Ca2ZrSnO6 in R3
functional: r²SCAN
nearest neighbours (Sn–O): 2.04 Å
nearest neighbours (Zr–O): 2.06 Å
nearest neighbours (Ca–O): 2.33 Å

FeVTe3 in P21/m
functional: r2SCAN+rVV10
nearest neighbours (Fe–Te): 2.50 Å
nearest neighbours (V–Te): 2.71 Å

La3AsNS in P21/m
functional: r2SCAN+rVV10
nearest neighbours (La–N): 2.24 Å
nearest neighbours (La–S): 2.91 Å
nearest neighbours (La–As): 2.98 Å

Pb2HgO2(SO4) in C2
functional: r²SCAN
nearest neighbours (S–O): 1.48 Å
nearest neighbours (Hg–O): 2.01 Å
nearest neighbours (Pb–O): 2.29 Å